DFT results

Formula, Symmetry, Case, experimental value, Method, Remark, Result
SrMnZrN3, P21/m, -, -, MACE-MPA-0 (machine-learned potential), -, bulk modulus 87 GPa
LuYCl2Br4, "C2, No. 5", -, -, optB88-vdW, -, formation enthalpy -2.53 eV per atom
α-sodium trioxovanadate(V), "C2/c, No. 15", "point defect N_O (2-fold site), 1 of 24 replaced", -, HSE, -, substitutional energy 5.09 eV
ZnPt4Ca2Si3, "P-4m2, No. 115", "point defect Ag_Pt (site 2 of 3), 1 of 16 replaced", -, SOGGA, -, density of states within about 0.4 eV of the Fermi energy 0.494 states/eV per atom
(101) Tl2SeI4 surface, "I4/mmm, No. 139", film 5.9 angstroms in thickness, -, LDA, doubtful: it includes the strain energy of another functional's geometry, E_surf 0.10 J m⁻²
LaTaO4, Cmc21, "Rh substituting for Ta, 25% Rh", -, mTASK, -, net spin magnetic moment per cell 2 μ_B; max. atomic spin moment ms 1.125 μ_B
trirutile nickel tantalate, -, "point defect Sb_Ta, 1 of 8 replaced", -, HSE, -, cell length a 4.723 angstrom; lattice constant c 9.116 angstrom; avg. dopant–NN distance (6 neighbors) 1.980 angstrom; ΔV_atom/V_atom -0.116 %
VAg3Te4, "Pmn2_1, No. 31", "point defect I_Te (site 3 of 3), 1 of 16 replaced", -, GGA-PBEsol, -, substitutional energy -0.28 eV
Ta4SrO11, "P6_322, No. 182", "point defect P_O (site 2 of 3), 1 of 22 replaced", -, r²SCAN, -, theoretical largest energy gap near the Fermi level 1.203 eV; theoretical highest occupied to lowest unoccupied eigenvalue gap 1.203 eV
Hf2TiInC, P4/mmm, "neutral C vacancy, 30-atom cell", -, HSE, -, density of states within about 0.4 eV of the Fermi energy 0.522 states/eV per atom
(110) GeSi2 surface, "I4_1/amd, No. 141", "hydrogen-terminated film, 5.5 Å thick", -, HISS, "doubtful: the cells may differ in a second way, such as a distortion that only some of them made, so their differences needn't come from the stated change", E_vac − E_VBM 5.98 eV
(100) Tl5Br4I surface, "C2/m, No. 12", film 13.5 angstroms in thickness, -, GGA-PBEsol, -, E_vac − E_VBM 5.32 eV
Ruddlesden-Popper Sr2SnO4, I4/mmm, -, -, GGA-PBEsol, -, atomic volume 14.8 A^3/atom
Zn7HgS4Te4, "P3m1, No. 156", "point defect P_Te (site 4 of 4), 1 of 12 replaced", -, HSE, doubtful, net spin magnetic moment per cell 0.000 μ_B; max. atomic spin moment ms 0.127 μ_B
MgPbSnS3, P3m1, "(11-20) surface, 4.0 Å film", -, r²SCAN, -, E_vac − E_VBM 5.27 eV
(100) CuCoTi6 surface, "I4/mmm, No. 139", film 10.5 angstroms in thickness, -, r²SCAN, -, average nearest-neighbor distance 2.564 angstrom; slab thickness d between the centres of the outermost atoms 8.494 angstrom; minimum atomic pair distance r_min 2.349 angstrom
strontium stannate, "Imma, No. 74", "point defect Ce_Sr, dopant: Ce, 25%", "undoped SrSnO3 (perovskite, Pnma): optical gap = 4.06 eV", HSE, "doubtful: the moment doesn't fit the electron count, so bands are partly filled on this k-mesh", theoretical largest energy gap near the Fermi level 1.667 eV; theoretical highest occupied to lowest unoccupied eigenvalue gap 0.000 eV; net spin magnetic moment per cell 1 μ_B; max. atomic spin moment ms 0.943 μ_B
TaIrRh, P63/mmc, "(10-10) surface, 15.2 Å film", -, vdW-DF2, -, density of states within about 0.2 eV of the Fermi energy 0.730 states/eV per atom
ZnNiHfMg, "F-43m, No. 216", -, -, SCAN+rVV10, -, density of states within about 0.2 eV of the Fermi energy 0.525 states/eV per atom; Fermi-surface average of vF 4.275 10⁵ m/s
Ta3Te2, I4/mmm, "sheet, 2 layers", -, rVV10, -, density of states within about 0.2 eV of the Fermi energy 0.494 states/eV per atom
GeSi3C, R-3m, "(11-20) surface, 7.2 Å film", -, r²SCAN+SOC, -, density of states within about 0.2 eV of the Fermi energy 0.238 states/eV per atom
Al5Ga3As8, "Cm, No. 8", "point defect Sn_Al (site 3 of 4), 1 of 20 replaced", -, HSE, -, theoretical largest energy gap near the Fermi level 1.783 eV; theoretical highest occupied to lowest unoccupied eigenvalue gap 0.000 eV
Al4SrBaO8, "P-31m, No. 162", -, -, HSE, -, cell length a 5.266 angstrom; lattice constant c 7.924 angstrom
(100) Cd4SSe2Te surface, "I-42m, No. 121", film 12.2 angstroms in thickness, -, HISS, doubtful: the cell's symmetry or starting geometry may have kept it from a lower structure, theoretical band-gap energy 1.30 eV